Computed values

crystal; space group; functional; energy offset between the first and second valence bands [eV]
ScHTe; P-6m2, hexagonal; r²SCAN; 0.63